Experimentally, SrO2 (I4/mmm) has a formation enthalpy of -153.6 kcal/mol (298 K). When SrO2 (Cmcm) is calculated with LDA, the E_f is -2.23 eV per atom.
When CsRbIn2Br6 (Cm) is calculated with MS0, the V/N is 44.4 Å³/atom.